First-principles data

formula  symmetry  system  theory  remark  result
hexagonal lanthanum oxide  P-3m1, trigonal  La-site Sb, net spin 0 μB at charge +2 and 1 μB at charge +1, in a metastable form at charge +1  HSE06  one charge is never the lowest (negative U); the host also self-traps holes; such energies were too low in their lab check  photon energy of vertical emission on hole capture at charge +1, if radiative 0.85 eV; vertical valence-band-to-defect transition energy, initial charge +2 4.93 eV
wurtzite aluminum nitride  -  Mg–H defect pair (Mg_Al–H_i), net spin 1 μB at charge +1 and 0 μB at charge 0  r2SCAN  one charge would lose its carrier to a band; such energies were too low in their lab check  classical (Franck-Condon) emission energy for radiative electron capture at charge +1 4.74 eV; vertical valence-band-to-defect transition energy, initial charge +1 0.17 eV